DFT results

Calculations on CoNi3Cu2 (P3m1) with r2SCAN yield a density of states within about 0.2 eV of the Fermi level of 0.851 states/eV per atom, a spin polarisation near the Fermi level of -64.84 % and a largest spin moment on one atom of 1.971 μB.

Calculations on the (101) surface of Ru4PdSi5 (P4/mmm) (11.4 Å film) with WC (remark: doubtful: it includes the strain energy of another functional's geometry) yield a surface energy of 2.59 J/m2.

Calculations on Zr_Nb in RbNbAsO5Cl (P4/nmm) (1 of 4 replaced) with r2SCAN yield a net spin moment of the cell of 1 μB and a largest spin moment on one atom of 0.485 μB.

Calculations on AuCu2 (110) (I4/mmm) (4.3 Å thick film) with HSE06 yield a work function of 4.86 eV.

Calculations on YCuBi2 (P4/nmm) with r2SCAN+SOC (remark: doubtful) yield a density of states within about 0.2 eV of the Fermi level of 0.290 states/eV per atom.

Calculations on MgHgZn2Te3Se (Cm) with HSE06 yield an energy of mixing from MgHgZn2Se4 and MgHgZn2Te4 in the I-42m structure of 8.316 meV/atom.

With MACE-MPA-0 (machine-learned potential), we obtain for a neutral N vacancy (site 4 of 4) in Y3Sc4InN8 (P-4m2) (32-atom cell, from the pure elements) a formation energy of 2.34 eV.

With PBEsol, we obtain for neutral Sn_i in Ba3Zn2Sn2 (C2/m) (pure-element reservoirs, 28-atom supercell) a formation energy of -0.48 eV.